- monoclinic K2CdThS4 [P2/m]: DFT-PBEsol hole mass (harmonic mean over directions) 0.775 m_e, shear modulus (Hill average) 19.20 GPa, Young's modulus (Hill average) 50.03 GPa, highest zone-centre vibration of the computed cell 292.6 cm⁻¹, Poisson's ratio (Hill average) 0.303, longitudinal speed of sound in a polycrystal 3.910 km/s
- monoclinic Rb2Li2SnO4 [C2/m]: TASK hole mass (harmonic mean over directions) 2.196 m_e
- tetragonal ordered AlP0.4As0.6 [I-4m2]: DFT-PBEsol hole mass (harmonic mean over directions) 0.299 m_e, shear modulus (Hill average) 41.92 GPa, Young's modulus (Hill average) 106.6 GPa, elastic constant C11 142.6 GPa, elastic constant C12 32.82 GPa
- orthorhombic ordered Ba0.25Sr0.25Ca0.5O [Cmmm]: DFT (r2SCAN) hole mass (harmonic mean over directions) 1.098 m_e, highest zone-centre vibration of the computed cell 495.4 cm⁻¹
- tetragonal CuBiO4 [I-4]: DFT-PBEsol (remark: doubtful: the gap is so narrow that the bands may be inverted) hole mass (harmonic mean over directions) 3.631 m_e
- monoclinic GaVO4 [C2/m]: WC (remark: doubtful) hole mass (harmonic mean over directions) 2.558 m_e
- Pb2AlTaO6 [Fm-3m]: GAM hole mass (harmonic mean over directions) 0.503 m_e, shear modulus (Hill average) 78.67 GPa, Young's modulus (Hill average) 203.1 GPa, elastic constant C11 226.3 GPa, elastic constant C12 129.4 GPa
- monoclinic ordered MgSiP0.5Sb1.5 [C2]: LAK hole mass (harmonic mean over directions) 0.265 m_e
- rhombohedral Sr2NF [R-3m]: DFT-PBEsol (remark: doubtful) hole mass (harmonic mean over directions) 2.596 m_e
- rhombohedral Zr2PtNiGe2 [R3m]: DFT (LDA) hole mass (harmonic mean over directions) 0.708 m_e
- monoclinic ordered Pb2SnSe0.5S0.5Te2 [C2]: r2SCAN+rVV10 (remark: doubtful: the gap is so narrow that the bands may be inverted) hole mass (harmonic mean over directions) 0.079 m_e
- tetragonal Cs2NaAlBr5F [I4mm]: r2SCAN+D3(BJ) hole mass (harmonic mean over directions) 0.998 m_e, highest zone-centre vibration of the computed cell 623.4 cm⁻¹